Q: What does r²SCAN on r²SCAN+rVV10 geometries give for Al in place of Hf at the 180° domain wall on (010) in polar orthorhombic (Pca21) Hf0.5Zr0.5O2 (with the tetragonal pattern kept and the polar layers in register, cations ordered in planes that alternate along c, at -1% biaxial strain across the polar axis, charge -1, defect at (0, 0, 0) of the non-polar parent's cell, one defect per 53 Å² of wall, wall moving with oxygen staying in its cation tetrahedron) (remark: not checked against measurements)?
A: The barrier for the same area of wall without the defect is 0.116 eV.

Task: estimate the r²SCAN on r²SCAN+rVV10 geometries result for substitutional lanthanum at the Hf site in the 180° polarization domain wall lying on (010) in Pca2_1 HfO2 (tetragonal pattern not reversed, polar layers in register, biaxially strained +1% across the polar axis, charge -1, defect at (0, 0, 0) of the non-polar parent's unit cell, 53 Å² of wall per defect, wall moves with O kept in its cation tetrahedron) (remark: not checked against measurements).
Answer: barrier for the same area of wall without the defect 0.330 eV